Calculated properties

According to MS-PBEl, the (100) surface of IrCo<sub>2</sub>Pt (P4/nmm) (7.4 Å slab) has an electronic DOS in a window of about ±0.2 eV centered on the Fermi energy of 1.135 states/eV per atom, a spin polarization near E<sub>F</sub> of -16.18 % and a largest local spin magnetic moment μ<sub>spin</sub> of 2.066 μ_B.
According to GGA-PBEsol, the (10-10) surface of Au<sub>3</sub>Cu (P6<sub>3</sub>/mmc) (9.7 Å slab) (remark: doubtful) has an electronic DOS in a window of about ±0.2 eV centered on the Fermi energy of 0.309 states/eV per atom.
At the GGA-PBEsol level, the (110) surface of Fe<sub>3</sub>Al<sub>2</sub>B<sub>2</sub> (Cmmm) (14.2 Å slab) shows an electronic DOS in a window of about ±0.2 eV centered on the Fermi energy of 0.690 states/eV per atom, a spin polarization near E<sub>F</sub> of -1.14 % and a largest local spin magnetic moment μ<sub>spin</sub> of 1.472 μ_B.
According to r²SCAN, the (11-20) surface of Ca<sub>5</sub>Mg (P-6m2) (7.6 Å slab) (remark: doubtful) has an electronic DOS in a window of about ±0.2 eV centered on the Fermi energy of 1.064 states/eV per atom.
At the rev-vdW-DF2 level, Ca3RhCu (Pmmn) (remark: doubtful) shows an electronic DOS in a window of about ±0.2 eV centered on the Fermi energy of 0.555 states/eV per atom.
According to vdW-DF3-opt2, Sr4Mg3 (I4/mmm) has an electronic DOS in a window of about ±0.2 eV centered on the Fermi energy of 0.903 states/eV per atom.
According to HSE12s, the (110) surface of Ca<sub>2</sub>LaZn<sub>3</sub> (P4/mmm) (10.2 Å slab) has an electronic DOS in a window of about ±0.2 eV centered on the Fermi energy of 0.760 states/eV per atom.
At the GGA-PBEsol level, a (110)-cut slab of NiFe (~10 Å slab cut parallel to the {110} planes of the cubic parent structure) shows an electronic DOS in a window of about ±0.2 eV centered on the Fermi energy of 1.079 states/eV per atom, a spin polarization near E<sub>F</sub> of -66.98 % and a largest local spin magnetic moment μ<sub>spin</sub> of 2.958 μ_B.
According to HSE06, the (11-20) surface of BaCu (R-3m) (8.7 Å film) has an electronic DOS in a window of about ±0.2 eV centered on the Fermi energy of 0.545 states/eV per atom.
At the r²SCAN level, the (100) surface of TbCuSb2 (P4/nmm) (4.3 Å film) (remark: doubtful: the cell isn't fully relaxed) shows an electronic DOS in a window of about ±0.2 eV centered on the Fermi energy of 0.816 states/eV per atom, a spin polarization near E<sub>F</sub> of -62.75 % and a largest local spin magnetic moment μ<sub>spin</sub> of 5.875 μ_B.
According to r²SCAN, the (001) surface of NbPt<sub>8</sub> (I4/mmm) (3.9 Å slab) has an electronic DOS in a window of about ±0.2 eV centered on the Fermi energy of 0.931 states/eV per atom.
At the r²SCAN level, NiAgCu<sub>5</sub> (I4mm) shows an electronic DOS in a window of about ±0.2 eV centered on the Fermi energy of 0.397 states/eV per atom.
At the HSE06 level, a (110)-cut slab of MoP (film thickness ~8 Å) shows an electronic DOS in a window of about ±0.2 eV centered on the Fermi energy of 0.504 states/eV per atom.
At the LDA level, a (100)-cut slab of Mg<sub>4</sub>CuZn (thickness ~13 Å, In replacing the outermost Mg atoms) shows an electronic DOS in a window of about ±0.2 eV centered on the Fermi energy of 0.370 states/eV per atom.
According to r²SCAN, the (100) surface of MoRh<sub>4</sub>Pt<sub>4</sub> (I4/mmm) (12.2 Å slab) has an electronic DOS in a window of about ±0.2 eV centered on the Fermi energy of 1.178 states/eV per atom.
According to HSEsol, a sheet of IrNiSe4 (C2/m) (1 layer) has an electronic DOS in a window of about ±0.2 eV centered on the Fermi energy of 0.234 states/eV per atom.